DFT results

We ran PET-MAD-S 1.6 (machine-learned potential) on the (001) surface of B20 NiSi (P213) (9.0 Å film) and found that its surface energy is 0.95 J/m².
We ran revPBE on the (11-20) surface of CuPt-ordered AsGa2P (4.0 Å thick layer) and found that its surface energy is 0.40 J/m².
When the (11-20) surface of LiPt (#187) (5.5 Å thick layer) is calculated with DFT (PBEsol) (remark: doubtful: it includes the strain energy of another functional's geometry), the surface energy is 1.68 J/m².
We ran DFT (PBE) on the (010) surface of S4SeZn5 (#8) (3.8 Å thick layer) (remark: doubtful: it includes the strain energy of another functional's geometry) and found that its surface energy is 0.39 J/m².
When the (001) surface of MnP-type CrP (Pnma) (11.8 Å film) is calculated with DFT (LDA) (remark: doubtful: it includes the strain energy of another functional's geometry), the surface energy is 2.93 J/m².
We ran DFT (PBEsol) on the (100) surface of Co2Ir (#71) (5.1 Å thick layer) (remark: doubtful) and found that its surface energy is 3.36 J/m².
When the (11-20) surface of AlBSb2 (#160) (6.0 Å thick layer) is calculated with WC (remark: doubtful: it includes the strain energy of another functional's geometry), the surface energy is 0.46 J/m².
We ran DFT (r2SCAN) on the (010) surface of GeSiW (#65) (12.1 Å thick layer) (remark: doubtful: it includes the strain energy of another functional's geometry) and found that its surface energy is 1.92 J/m².
We ran PET-OMat-S (machine-learned potential) on the (110) surface of NbRu2Ta (#123) (6.5 Å thick layer) and found that its surface energy is 2.36 J/m².
When the (010) surface of Cu2InAlO4 (C2/m) (6.0 Å film) is calculated with DFT (LDA), the surface energy is 1.08 J/m².
We ran SevenNet-0 (machine-learned potential) on the (100) surface of O4TiV (#113) (9.1 Å thick layer) and found that its surface energy is 0.50 J/m².
We ran DFT (PBEsol) on the (0001) surface of α-quartz GeO2 (#154) (5.7 Å thick layer) and found that its surface energy is 1.73 J/m².
When the (0001) surface of Cu3Sn (P63/mmc) (8.5 Å film) is calculated with MACE-MPA-0 (machine-learned potential), the surface energy is 0.84 J/m².
We ran r²SCAN+rVV10 on the (110) surface of TiNbSi4 (F222) (4.2 Å film) (remark: doubtful: it includes the strain energy of another functional's geometry) and found that its surface energy is 2.23 J/m².
We ran DFT (PBE) on the (11-20) surface of AgAl2Cu (#187) (8.5 Å thick layer) (remark: doubtful: it includes the strain energy of another functional's geometry) and found that its surface energy is 0.93 J/m².
When the (001) surface of ThPd (Pnma) (8.7 Å film) is calculated with PET-OMat-S (machine-learned potential), the surface energy is 1.27 J/m².
When the (110) surface of LiAg2Cd (Fm-3m) (4.6 Å film) is calculated with PBEsol+D3(BJ) (remark: doubtful: it includes the strain energy of another functional's geometry), the surface energy is 1.29 J/m².
When the (11-20) surface of CuPt-ordered InGaAs2 (R3m) (4.2 Å film) is calculated with DFT (PBEsol), the surface energy is 0.47 J/m².
We ran DFT (PBE) on the (010) surface of Al2CoPt (#26) (15.5 Å thick layer) (remark: doubtful: it includes the strain energy of another functional's geometry) and found that its surface energy is 1.93 J/m².
When the (100) surface of Cu2Sb-type AlGeMn (7.7 Å thick layer) is calculated with DFT (r2SCAN) (remark: doubtful: it includes the strain energy of another functional's geometry), the surface energy is 1.35 J/m².
We ran MACE-MPA-0 (machine-learned potential) on the (110) surface of InTl (#74) (8.4 Å thick layer) and found that its surface energy is 0.25 J/m².
When the (101) surface of tetragonal Ba2Cu3O6Y (7.4 Å thick layer) is calculated with MACE-MPA-0 (machine-learned potential), the surface energy is 0.78 J/m².
We ran DFT (LDA) on the (100) surface of FeB-type TiSi (Pnma) (16.3 Å film) (remark: doubtful: it includes the strain energy of another functional's geometry) and found that its surface energy is 2.65 J/m².
We ran MACE-MPA-0 (machine-learned potential) on the (110) surface of AgCdSb (#216) (11.6 Å thick layer) and found that its surface energy is 0.46 J/m².